When KDy(C2O4)(SO4)·H2O (#14) is calculated with r2SCAN+rVV10, the H–O nearest-neighbor distance is 0.97 Å, the C–O nearest-neighbor distance is 1.25 Å, the S–O nearest-neighbor distance is 1.47 Å, the Dy–O nearest-neighbor distance is 2.28 Å and the K–O nearest-neighbor distance is 2.72 Å.
When Pd4Cu5B (#12) is calculated with r2SCAN, the Pd–B nearest-neighbor distance is 2.05 Å, the Cu–Cu nearest-neighbor distance is 2.51 Å and the Pd–Cu nearest-neighbor distance is 2.55 Å.
When KNa2TlCl4 (P2/m) is calculated with r2SCAN+rVV10, the Na–Cl nearest-neighbor distance is 2.81 Å, the K–Cl nearest-neighbor distance is 3.10 Å and the Tl–Cl nearest-neighbor distance is 3.13 Å.
When Tl3PmBi2S6 (#12) is calculated with r2SCAN+rVV10, the Pm–S nearest-neighbor distance is 2.82 Å, the Bi–S nearest-neighbor distance is 2.83 Å and the Tl–S nearest-neighbor distance is 3.19 Å.
When Au5As3 (Amm2) is calculated with r2SCAN, the As–As nearest-neighbor distance is 2.44 Å, the Au–As nearest-neighbor distance is 2.56 Å and the Au–Au nearest-neighbor distance is 2.83 Å.
We ran r2SCAN on RbV5S8 (#8) and found that its V–S nearest-neighbor distance is 2.29 Å and its Rb–S nearest-neighbor distance is 3.32 Å.
When TbNiGa2 (#63) is calculated with r2SCAN, the Ni–Ga nearest-neighbor distance is 2.46 Å and the Tb–Ni nearest-neighbor distance is 2.86 Å.
When NaCaCrH6 (#216) is calculated with r2SCAN, the Cr–H nearest-neighbor distance is 1.70 Å, the Ca–H nearest-neighbor distance is 2.56 Å and the Na–H nearest-neighbor distance is 2.56 Å.
When Ta2MoGa (P4/mmm) is calculated with r2SCAN, the Ta–Mo nearest-neighbor distance is 2.78 Å and the Ta–Ga nearest-neighbor distance is 2.79 Å.
We ran r2SCAN+rVV10 on Sr2Al2Br (#166) and found that its Al–Al nearest-neighbor distance is 2.60 Å and its Sr–Br nearest-neighbor distance is 3.33 Å.
We ran r2SCAN on HfTi2Ru (#71) and found that its Ti–Ru nearest-neighbor distance is 2.63 Å and its Hf–Ru nearest-neighbor distance is 2.79 Å.
We ran r2SCAN on FrCo5Se8 (#12) and found that its Co–Se nearest-neighbor distance is 2.33 Å and its Fr–Se nearest-neighbor distance is 3.53 Å.
When KMnTc2O8 (#164) is calculated with r2SCAN, the Tc–O nearest-neighbor distance is 1.72 Å, the Mn–O nearest-neighbor distance is 2.07 Å and the K–O nearest-neighbor distance is 2.83 Å.
When MnPd4Cu4 (#139) is calculated with r2SCAN, the Mn–Pd nearest-neighbor distance is 2.56 Å and the Pd–Cu nearest-neighbor distance is 2.63 Å.
When LiAcPt2Ge2 (#164) is calculated with r2SCAN, the Pt–Ge nearest-neighbor distance is 2.52 Å, the Li–Ge nearest-neighbor distance is 2.82 Å and the Ac–Pt nearest-neighbor distance is 3.37 Å.
When Li2MoBr6 (#148) is calculated with r2SCAN+U+rVV10, the Mo–Br nearest-neighbor distance is 2.56 Å and the Li–Br nearest-neighbor distance is 2.69 Å.